With DFT (PBE), we obtain for Mg3CTe (Pm-3m) ((001)-plane biaxial strain: -0.8%) a cell volume per atom of 18 Å3/atom.
Calculations on RuAl2B6 (R-3m) (R-3m order with 42% unlike pairs) with DFT (r2SCAN) yield a cell volume per atom of 8 Å3/atom.
Calculations on InGaCl2Br2 (C2/m) with DFT (LDA) yield a cell volume per atom of 25 Å3/atom.
Calculations on Eu2Ge5N8 (Pmn2_1) with PBE+U yield a cell volume per atom of 14 Å3/atom.